Q: What does r²SCAN give for the (010) surface of AgSi29N40 (P1)?
A: The surface energy is 2.11 J/m2.

Q: What does DD-RSH-CAM with spin-orbit coupling give for AsS$_2$ (P2$_1$, no. 4)?
A: The computed band gap is 2.27 eV.